Simulation summary

1. HfPdZn<sub>4</sub> (P6/mmm, No. 191): r²SCAN+SOC DOS within ~0.4 eV of E<sub>F</sub> 0.314 states/eV per atom
2. K<sub>2</sub>HOBr (100) surface (P2<sub>1</sub>/m, No. 11), film 19.0 angstroms in thickness: LAK (remark: doubtful: it includes the strain energy of another functional's geometry) specific surface energy 0.3 J/m²
3. Li<sub>2</sub>CaY<sub>3</sub>S<sub>6</sub> (C2/m, No. 12): PET-OMat-S (machine-learned potential) mean atomic volume 21 Å^3/atom
4. AuAlS<sub>2</sub> (101) surface (P4<sub>2</sub>/m, No. 84), film 16.7 angstroms in thickness: PBEsol EA 3.9 eV
5. TaMo<sub>3</sub> (P4/mmm, No. 123), vanadium-on-Mo substitution (site 1 of 4), 1 of 24 replaced: r²SCAN DOS within ~0.4 eV of E<sub>F</sub> 0.541 states/eV per atom
6. Ti<sub>4</sub>NiZn (P4/mmm, No. 123): r²SCAN+rVV10 (remark: doubtful: it includes the strain energy of another functional's geometry) formation energy from the elements -0.2 eV atom⁻¹
7. α-silver gallate (R-3m, No. 166), Sb-on-Ag substitution, 1 of 7 replaced: PET-OMat-S (machine-learned potential) substitutional energy 0.3 eV
8. ZnVO<sub>3</sub> (Cmcm, No. 63), N-on-O substitution (4-fold site), 1 of 18 replaced: PBEsol total magnetization of the cell 5 Bohr magnetons, largest on-site spin moment 0.744 Bohr magnetons